DFT results

compound  system  method  remark  ω_harm [cm⁻¹]
a-SiO2 (4.1 OH/nm²)  band of the symmetric Si-O stretch of OH bonded to Si (one mode per cell) at the reacting site before the step O-H* + (O)2Hf(C5H5)(NMe2)* → (O)3Hf(C5H5)* + HNMe2 (earlier: HfCp(NMe2)3 binds at O-H and loses NMe2 as HNMe2, then the grafted group loses NMe2 as HNMe2 to another O-H), 1.5 nm² cell  GGA-PBEsol  such values missed their lab check in r2SCAN+rVV10; one small patch, and a learned potential made the glass  878